Q: What does BLYP give for B20 nickel monosilicide (001) (space group P2_13, No. 198) (4.5 Å film) (remark: doubtful)?
A: The DOS within ~0.2 eV of EF is 0.416 states/eV per atom.